compound & system & functional & remark & shortest interatomic distance from Hf [Å] \\
\hline
Hf atom inserted into amorphous InGaZnO$_{4}$ & charge +4, mean over cells' lowest sites & r²SCAN & this method missed its lab check; a learned potential made the glass & 2.01 \\